Task: estimate the r2SCAN result for Pd2AuZn (space group I4/mmm) (remark: metallic, and in good metals electrons carry most of the heat).
Answer: Pugh's ductility index (B/G) 4.67, compressional wave velocity 4.01 km/s, S-wave velocity VS 1.64 km/s, average sound velocity 1.85 km/s, Debye characteristic temperature 223 K and lower limit of lattice thermal conductivity 0.66 W/(m·K)

Task: estimate the HSE06 result for C16H12FeN8 (space group C2/c).
Answer: calculated energy band gap 2.73 eV